Simulation summary

formula, case, method, remark, thermodynamic threshold (T = 0 K) [eV]
the gas-phase dissociative electron attachment e⁻ + MgI(NH2) → Mg(NH2)⁻ + I, -, PBE0-D3(BJ)//ωB97X-D3(BJ), not checked against measurements, 2.45
gas-phase dissociative ionization e⁻ + ZrCl4(NMe3) → ZrCl3(NMe3) + Cl⁺ + 2 e⁻, -, B2GP-PLYP-D3(BJ)//ωB97X-D3(BJ), not checked against measurements, 17.65
O-atom loss on electron ionization of gaseous WO3 (products: WO2⁺ + O + 2 e⁻), -, CCSD(T)//ωB97X-D3(BJ), not checked against measurements, 14.80
gas-phase dissociative ionization e⁻ + MoCl4(NEt2) → MoCl3(NEt2)⁺ + Cl + 2 e⁻, -, PBE0-D3(BJ)//ωB97X-D3(BJ), not checked against measurements, 9.69
gas-phase dissociative ionization e⁻ + TaF5(NCMe) → TaF4(NCMe)⁺ + F + 2 e⁻, NCMe: acetonitrile, PBE0-D3(BJ)//ωB97X-D3(BJ), not checked against measurements, 12.10
GeCl2⁻ formation from gaseous GeCl2(PH3) by electron-induced dipolar dissociation with loss of PH3⁺, -, r2SCAN-D4//ωB97X-D3(BJ), not checked against measurements, 8.60
gas-phase dissociative electron attachment e⁻ + HfCl2(OiPr) → HfCl2⁻ + OiPr, -, ωB97M-V//ωB97X-D3(BJ), not checked against measurements, 3.93
"Cl⁻ formation from gaseous TaCl3(NH2) by electron-induced ion-pair dissociation, leaving TaCl2(NH2)⁺", -, PBE0-D3(BJ)//ωB97X-D3(BJ), not checked against measurements, 7.85
O-atom loss on electron ionization of gaseous AlOI (products: AlI⁺ + O + 2 e⁻), -, PBE0-D3(BJ)//ωB97X-D3(BJ), not checked against measurements, 12.88
gas-phase dissociative electron attachment e⁻ + ZnHPh → ZnH⁻ + Ph, -, ωB97M-V//ωB97X-D3(BJ), not checked against measurements, 2.71
gas-phase dissociative electron attachment e⁻ + SnCl2(OEt) → SnCl2 + OEt⁻, -, B2GP-PLYP-D3(BJ)//ωB97X-D3(BJ), not checked against measurements, -0.29
F-atom loss on electron ionization of gaseous TiF3(OH) (products: TiF2(OH)⁺ + F + 2 e⁻), -, r2SCAN-D4//ωB97X-D3(BJ), not checked against measurements, 14.35
dissociative electron attachment to gas-phase MoOBr4 yielding O⁻ and MoBr4, -, B2GP-PLYP-D3(BJ)//ωB97X-D3(BJ), not checked against measurements, 3.62
O-atom loss on electron ionization of gaseous MoO3 (products: MoO2⁺ + O + 2 e⁻), -, CCSD(T)//ωB97X-D3(BJ), not checked against measurements; some of this molecule's thresholds have a large triples correction, 14.44
gas-phase dissociative attachment (e + WCl2(OH) → OH + WCl2⁻), -, PBE0-D3(BJ)//ωB97X-D3(BJ), not checked against measurements; a ground state's spin is unsure, 2.98
gas-phase dissociative ionization e⁻ + AlBr3(NHMe2) → AlBr3⁺ + HNMe2 + 2 e⁻, -, PBE0-D3(BJ)//ωB97X-D3(BJ), not checked against measurements, 12.09
electron-induced heterolytic cleavage of gas-phase Sc(OH) into the Sc cation and the OH anion, -, PBE0-D3(BJ)//ωB97X-D3(BJ), not checked against measurements, 9.63
gas-phase dissociative ionization e⁻ + ZrMe(OMe) → ZrMe⁺ + OCH3 + 2 e⁻, -, r2SCAN-D4//ωB97X-D3(BJ), not checked against measurements; a ground state's spin is unsure, 11.05
gas-phase dissociative electron attachment e⁻ + Cu(NMe2) → Cu + NMe2⁻, -, ωB97M-V//ωB97X-D3(BJ), not checked against measurements, 1.40
gas-phase dissociative ionization e⁻ + TaCl5(SMe2) → TaCl5⁺ + Me2S + 2 e⁻, -, ωB97M-V//ωB97X-D3(BJ), not checked against measurements, 11.24
the gas-phase dissociative ionization e⁻ + Nb(vinyl)F4 → NbF4 + C2H3⁺ + 2 e⁻, -, PBE0-D3(BJ)//ωB97X-D3(BJ), not checked against measurements, 11.35
gas-phase dissociative ionization e⁻ + Ti(iPr)Cl3 → TiCl3 + iPr⁺ + 2 e⁻, -, ωB97M-V//ωB97X-D3(BJ), not checked against measurements, 9.12
gas-phase dissociative ionization e⁻ + SeCl(NMe2) → Se(NMe2)⁺ + Cl + 2 e⁻, -, r2SCAN-D4//ωB97X-D3(BJ), not checked against measurements, 10.35
gas-phase dissociative ionization e⁻ + ScMe2(OH) → ScMe(OH)⁺ + CH3 + 2 e⁻, -, CCSD(T)//ωB97X-D3(BJ), not checked against measurements, 9.10
gas-phase dissociative ionization e⁻ + Co(iPr-amd) → Co + iPr-amd⁺ (rearranged) + 2 e⁻, "iPr-amd: N,N'-diisopropylacetamidinato", r2SCAN-D4//ωB97X-D3(BJ), not checked against measurements, 8.73
F-atom loss on electron ionization of gaseous ZnF2 (products: ZnF⁺ + F + 2 e⁻), -, PBE0-D3(BJ)//ωB97X-D3(BJ), not checked against measurements, 14.46
gas-phase dissociative attachment (e + CF3OCHF2 → CHF2 + CF3O⁻), parent molecule: difluoromethyl trifluoromethyl ether, ωB97M-V//ωB97X-D3(BJ), not checked against measurements, 0.06
gas-phase dissociative attachment (e + InF2(NH2) → NH2 + InF2⁻), -, r2SCAN-D4//ωB97X-D3(BJ), not checked against measurements, -0.39
"F⁻ formation from gaseous SiHFI by electron-induced ion-pair dissociation, leaving SiHI⁺", -, B2GP-PLYP-D3(BJ)//ωB97X-D3(BJ), not checked against measurements, 10.36
the gas-phase dissociative ionization e⁻ + TeOBr → TeBr⁺ + O + 2 e⁻, -, PBE0-D3(BJ)//ωB97X-D3(BJ), not checked against measurements, 12.14
the gas-phase dissociative ionization e⁻ + BH(NMe2) → BH⁺ + NMe2 + 2 e⁻, -, CCSD(T)//ωB97X-D3(BJ), not checked against measurements, 14.33
gas-phase dissociative ionization e⁻ + SnH2Me2 → SnH2Me⁺ + CH3 + 2 e⁻, -, r2SCAN-D4//ωB97X-D3(BJ), not checked against measurements, 9.89